crystal & space group & case & functional & result \\
\hline
Cd$_{3}$ZnTe$_{4}$ & I$\bar{4}$2m & temperature: 300 & HSE06 & lattice thermal conductivity along c at 300 K by the Boltzmann equation in HSE06 4.99 W/(m K) \\
SrMg$_{2}$Sb$_{2}$ & P$\bar{3}$m1 & - & r2SCAN with the gap of HSE06, with independent particles & highest principal long-wave refractive index 2.97; energy of the single oscillator that stands for its dispersion 3.9 eV \\
ZnSc$_{2}$O$_{4}$ spinel & - & - & Boltzmann equation in r2SCAN & share of the lattice thermal conductivity that is tunnelling between modes at 300 K by the Boltzmann equation in r2SCAN 3.54 %; ratio of the best direction's lattice thermal conductivity to the worst's at 300 K by the Boltzmann equation in r2SCAN 1.00; lattice thermal conductivity in r2SCAN at 300 K in the worst direction 15.3 W/(m K); mean width of the phonons, as a share of their frequency, at 300 K by the Boltzmann equation in r2SCAN 1.76 %; mean lattice thermal conductivity at 300 K by the Boltzmann equation in r2SCAN 15.31 W/(m K) \\
ZnGa$_{2}$GeN$_{4}$ & I$\bar{4}$2m & - & ensemble Monte Carlo (on r2SCAN's valleys corrected by HSE06) & mean velocity of electrons over their first 50 nm at 100 kV/cm 2.28 10⁷ cm/s; drift velocity of electrons at 100 kV/cm 2.55 10⁷ cm/s \\
tavorite-type vanadium fluorophosphate & - & - & r²SCAN & shear modulus 58 GPa; Young's modulus 140 GPa \\
La$_{2}$CrO$_{6}$ & C2/c & - & r²SCAN & net magnetic moment 0.0 μB/atom \\
CuZn$_{2}$InS$_{4}$ & Pmn2$_{1}$ & - & TASK & theoretical band gap 1.9 eV \\
Ti$_{6}$MoCo$_{5}$ & Immm & gap: HSE06, wavelength: 193, period: 100, width: 30, height: 300 & r2SCAN, with independent particles & film's refractive index n at 193 nm 0.89; film's extinction coefficient k at 193 nm 2.34 \\